Computed values

| Formula | Case | Theory | Remark | Nuclear quadrupole coupling constant (NQCC) of gallium-69 [MHz] |
|---|---|---|---|---|
| wurtzite GaN | Ca_Ga, charge 0, spin 1/2, about Cs symmetry, nucleus: Ga with 4 N at 1.94 to 1.96 Å, 3.4 Å from the atom with the most spin, mean of 2 alike | r2SCAN on HSE06 geometries | the sign means little, as η is near 1 | -4.84 |